DFT results

We ran GGA-PBE on rhombohedral CoNiC2O6 in R-3 and found that its lattice constant a is 4.662 Å and its lattice constant c is 14.95 Å.

When the (010) monoclinic Mg2Zn4S3Te3 surface in Cm (d_slab = 12.4 Å) is calculated with PBEsol+D3(BJ), the calculated band gap is 1.7 eV.

When a neutral As vacancy (next to 2 Al and 2 In) in tetragonal In2AlAs3 in I-4m2 (30-atom supercell, elemental reference states) is calculated with GGA-PBE, the formation energy is 3.0 eV.

We ran GGA-PBEsol on the (11-20) trigonal PtCuSn2 surface in P-3m1 (d_slab = 4.1 Å) and found that its density of states within about 0.2 eV of the Fermi level is 0.389 states/eV per atom.